{"compound": "TiWNiCu", "space_group": "P4mm", "method": "PET-OMat-S (machine-learned potential)", "formation energy from the elements [eV atom⁻¹]": 0.01}
{"compound": "Pt8Al2Si", "space_group": "P-1", "system": "Cu(Pt) defect (10-fold site), on 1 of 24 sublattice sites", "method": "r2SCAN meta-GGA", "a-axis lattice constant [Å]": 3.977, "lattice constant b [Å]": 5.433, "lattice constant c [Å]": 8.232, "⟨dNN⟩ (dopant site, 10-fold coordination) [Å]": 2.722, "atomic volume change ΔΩ/Ω0 [%]": -0.591}
{"compound": "VCl2I", "space_group": "Amm2", "system": "I(Cl)^{×} defect (site 2 of 3), 32 atoms per supercell, pure elements as reference", "method": "r2SCAN meta-GGA", "remark": "doubtful: it includes the strain energy of another functional's geometry", "E_form [eV]": 1.16}
{"compound": "YZnAsO(11-20) surface", "space_group": "R-3m", "system": "5.9 Å slab", "method": "SOGGA", "VBM depth below vacuum [eV]": 4.21}
{"compound": "BaRhB", "space_group": "P4/nmm", "system": "(100) surface, 9.7 Å film", "method": "r2SCAN+SOC", "remark": "doubtful", "density of states within about 0.2 eV of the Fermi energy [states/eV per atom]": 0.653}
{"compound": "HfPTe", "space_group": "C2/m", "method": "r2SCAN+SOC", "density of states within about 0.4 eV of the Fermi energy [states/eV per atom]": 0.134}
{"compound": "MgScIrNi(110) surface", "space_group": "F-43m", "system": "6.6 Å slab", "method": "r2SCAN+rVV10", "work function Φ [eV]": 4.17}
{"compound": "Ti2AgAu3Ga2", "space_group": "P4mm", "method": "MACE-MPA-0 (machine-learned potential)", "formation energy from the elements [eV atom⁻¹]": -0.23}
{"compound": "CoPdNi3", "space_group": "Cm", "method": "HSE06 hybrid DFT", "density of states within about 0.2 eV of the Fermi energy [states/eV per atom]": 0.289, "DOS spin polarization near EF [%]": -24.36, "largest local magnetic moment (spin contribution) [μ_B]": 2.181}
{"compound": "ZnGa2SnN4", "space_group": "I-4", "system": "O(i)^{×} defect, 40 atoms per supercell, pure elements as reference", "method": "DFT-LDA", "remark": "doubtful: it includes the strain energy of another functional's geometry", "E_form [eV]": 0.83}
{"compound": "La6Mn2InGaS14", "space_group": "P3", "method": "DFT (PBEsol)", "remark": "not the ground state", "compression modulus [GPa]": 56}
{"compound": "ScNbGe", "space_group": "I4/mmm", "system": "neutral Sc vacancy, 30-atom cell", "method": "BEEF-vdW", "density of states within about 0.4 eV of the Fermi energy [states/eV per atom]": 0.826}